Calculated properties

At the r²SCAN level, the recoil ejection of S from the surface of copper (111) (clean starting surface, added sulfur coverage 18.2 nm⁻²) (S recoil perpendicular to and away from the surface, outermost site, 3 S–Cu surface bonds, cell area 0.66 nm², 0 K) shows a mean length of its S-Cu bonds to the surface (before the kick) of 2.19 Å, a Bader charge of the kicked S (before the kick) of -0.59 e and a mean Bader charge of the Cu bonded to it (before the kick) of 0.50 e.